Calculated properties

rhombohedral InGaSeTe (R3m), +0.5% biaxial strain in the (0001) plane | PBE+D4 (remark: without LO-TO splitting) | top zone-centre optical mode 256 cm⁻¹
cubic SnSi3Ge4 (P-43m), -1% biaxial strain in the (001) plane | GFN1-xTB (tight binding) (remark: without LO-TO splitting) | top zone-centre optical mode 342 cm⁻¹
rutile TiO2 (P42/mnm) | LDA (remark: without LO-TO splitting) | top zone-centre optical mode 825 cm⁻¹; vs lab value: highest zone-centre phonon = 826 cm⁻¹ (rutile, Raman-active B2g mode)
tetragonal TiRuIrAl (P4mm) | PBEsol (remark: without LO-TO splitting) | top zone-centre optical mode 408 cm⁻¹